[r2SCAN] YRa2PO6 in Fm-3m (remark: doubtful): conduction-band effective mass = 1.42 mₑ
[PBEsol] AuPdCa2P2 in P-6m2 (remark: doubtful: two programs disagree under PBEsol): free-carrier plasma energy in the c direction = 0.262 eV, ρ × λ parallel to the c axis = 2392 10⁻¹⁶ Ω m²
[PET-OMat-S+D3(BJ) (machine-learned potential)] Ba2MgS2I2 in I4/mmm: bulk modulus = 35 GPa
[r2SCAN] GaO in Imm2: distance from oxygen to the furthest atom in its first coordination sphere = 1.897 Å
[LDA] quartz-type GeO2, uniaxial strain ∥ [1-100]: -0.8%: calculated minimum direct band gap = 3.486 eV [lab value: unstrained GeO2 (hexagonal, quartz type, P3121): band gap 6.6 eV]
[PET-OMat-S (machine-learned potential)] SnCoLa2 in R3m: lowest zone-centre optic mode frequency (negative when imaginary) = 82.49 1/cm
[r2SCAN] Au2SrBa4S7O in Cm, +3% (100) biaxial strain: total energy per atom referenced to zero strain = 6.331 meV atom⁻¹, avg. in-plane stress (+ = tension) = 1.171 GPa
[HSE06] CsNO3 in Pmmn, +1% (100) biaxial strain: calculated energy band gap = 5.2 eV